Simulation summary

Within RPBE on rescaled r2SCAN geometries, a free-standing 2.94 nm thick (0001) film of Ta2N (P-3m1) (18 atomic layers, both faces Ta-terminated and cut 1.26 Å above the next N layer) is found to have an electronic density of states at the Fermi energy, N(EF) of 0.486 states/(eV atom). Within LAK on r2SCAN geometries, R3m-structured InGaZnO₄ with 4.9×10²⁰ Ge atoms per cubic centimeter in place of 4% of its Ga atoms (ordered uncharged dopants in a crystal with separate gallium and zinc layers, r2SCAN-optimized lattice of the undoped material, spin-orbit effects ignored) (remark: not checked against measurements) is found to have a Fermi level relative to the conduction band minimum of 0.763 eV. Within r2SCAN meta-GGA, a C substitutional on O adjacent to a Nb substitutional on Hf (C_O–Nb_Hf) in monoclinic HfO₂ (P2₁/c, no. 14) (q = +3, 3-fold coordinated O site, host O–Hf bond lengths 2.04–2.14 Å) (remark: such values missed their lab check, which had only other elements) is found to have an initial-state shift in Hf 4f core-electron binding energy (ΔCEBE) from its perfect-crystal value, for a single atom 3.1 Å from the defect center of 0.93 eV, an initial-state shift in Hf 4f core-electron binding energy (ΔCEBE) from its perfect-crystal value, for a single atom 3.2 Å from the defect center of 0.76 eV, an initial-state shift in Hf 4f core-electron binding energy (ΔCEBE) from its perfect-crystal value, for a single atom 3.3 Å from the defect center of 0.43 eV and an initial-state shift in Hf 4f core-electron binding energy (ΔCEBE) from its perfect-crystal value, for a single atom 4.2 Å from the defect center of 0.58 eV. The ligand transfer F* + Sn(acac)2 → acac* + SnF(acac), which hands acac to a top Sn atom (originally bonded to 6 F) on SnF₄ (001) surface (simulation cell with a 1.65 nm² cross-section parallel to the surface) was studied in RPBE//r2SCAN+rVV10 (remark: not checked against measurements), where its energy of the separated products relative to the separated reactants equals -0.40 eV, its reaction energy with products still adsorbed, relative to the separated reactants equals 0.12 eV and its product desorption energy equals -0.52 eV. Within r2SCAN meta-GGA, a Hf substitutional on In adjacent to an O interstitial (Hf_In–Oᵢ) in cubic In₂O₃ (charge -1, C1 symmetry, local vibrational mode: the 4th highest of 5, mostly of atoms other than the defect's O) (remark: may lie within the host's longitudinal optical band) is found to have a fraction of the mode's kinetic energy on one O atom 2.55 Å from the defect O atom of 0.04 and a fraction of the mode's kinetic energy on one O atom 2.66 Å from the defect O atom of 0.03. Within LAK on r2SCAN geometries, a Zn atom (bonded to 4 O; 3.39 Å from the defect) at an O vacancy holding two H (charge +2; as one H on metal and a hydroxyl; the missing O was bonded to 1 In, 1 Ga and 2 Zn; nearest metals Zn at 2.0 Å, Zn at 2.0 Å, In at 2.2 Å, Ga at 2.4 Å and Zn at 3.4 Å) in amorphous mixed oxide of indium, gallium and zinc in the atomic proportions 1:1:2 (remark: such values missed their lab check; a learned potential made the glass) is found to have a nuclear quadrupole coupling constant C_Q of ⁶⁷Zn of -25.0 MHz. the reaction TiCl* → Ti* + Cl* on Al-terminated Al3Ti(110) precovered with 5.7 Al(CH3) per nm² (1.4 nm² cell) was studied in RPBE//rev-vdW-DF2 (remark: the layer rearranges into a lower form than its reference; an adsorbed state may be short-lived; the layer has a lower arrangement that the search missed; the search may have missed a lower arrangement of the layer; no saddle, and the path may rise further), where its proposed-path peak energy vs. separately adsorbed products equals 0.61 eV. The reaction B-O-H* + InMe3 → B-O-InMe2* + CH4 (next cycle's ligand exchange; following O-H* + BCl3 → O-BCl2* + HCl and then O-BCl2* + H2O → O-BCl(OH)* + HCl and then O-BCl(OH)* + H2O → O-B(OH)2* + HCl; the grafted B is bonded to one O of the surface) on (101) face of α-cristobalite (SiO₂) bearing 4.9 single silanols (≡Si–OH) per square nanometre (calculated in a cell of 1.63 square nanometers) was studied in HSE06-D3(BJ)//r2SCAN+rVV10 (remark: not checked against measurements; other bonds change too), where its E_rxn (non-interacting reactants to non-interacting products) equals -1.60 eV, its relative energy of the adsorbed product state before desorption (separated reactants = 0) equals -1.69 eV and its desorption energy of the gas-phase product equals 0.10 eV.